Simulation summary

trigonal RaP$_{2}$O$_{6}$ (space group #162), in the RaAs$_{2}$O$_{6}$ lattice by revPBE0 -> calculated electronic band gap 6.0 eV
rhombohedral ordered Cd$_{0.8}$Zn$_{0.2}$Se$_{0.4}$Te$_{0.6}$ (space group #160) by Stillinger-Weber (force field) (remark: without LO-TO splitting) -> top zone-centre optical mode 289 cm-1
CrAl2Ga2 (space group Fmmm) by vdW-DF3-opt1 -> calculated electronic band gap 0.0 eV
monoclinic NiCo$_{7}$Ti$_{4}$ (space group #10) by DFT (PBEsol) (remark: doubtful: the cell and its end members may not have kept one structure) -> TiCo$_{2}$–TiNi$_{2}$ mixing energy (Fd$\bar{3}$m endmembers as reference) 4.646 meV per atom